We ran WC on cubic PbLu3C in Pm-3m (constrained to the Lu3SnC lattice) and found that its density of states within about 0.2 eV of the Fermi level is 0.432 states/eV per atom. When Cu2ZnGaTe4 in I-4 is calculated with DFT (PBEsol), the density of states within about 0.2 eV of the Fermi level is 0.414 states/eV per atom, the shear modulus (Hill average) is 20.08 GPa, the Young's modulus (Hill average) is 53.92 GPa, the elastic constant C11 is 73.89 GPa, the elastic constant C12 is 48.58 GPa and the elastic constant C13 is 48.56 GPa. When tetragonal CuPdLa2Sb2O2 in P-4m2 is calculated with BLYP, the density of states within about 0.2 eV of the Fermi level is 0.465 states/eV per atom. When trigonal BiZn2Rh3 in P-3m1 is calculated with DFT (PBEsol), the density of states within about 0.2 eV of the Fermi level is 0.513 states/eV per atom.